Computed values

When Ca$_4$ZnGa$_2$ (R$\bar{3}$m, no. 166) is calculated with DFT (r2SCAN), the magnetic moment is 0.08 μB/atom. When Na$_2$TlLaF$_8$ (Pmmm, no. 47) is calculated with DFT (r2SCAN), the electron effective mass is 1.00 m0. We ran hybrid DFT (HSE06) on Hg(OH)F (P212121) and found that its computed direct band gap is 3.12 eV, its computed fundamental gap including spin–orbit effects is 2.73 eV and its computed minimum vertical band gap in the presence of SOC is 3.05 eV. When BaNiCuSb$_2$ (I$\bar{4}$m2, no. 119) is calculated with DFT (r2SCAN), the unscreened Drude ħω_p is 3.70 eV, the lowest of the three principal unscreened plasma energies is 3.12 eV, the lowest volume plasmon energy E$_p$ is 12.66 eV, the −Re(ε)/Im(ε) at a wavelength of 633 nm is 0.09, the α$_s$ (opaque sample) is 49 % and the visible light transmittance of a 10 nm film is 42 %.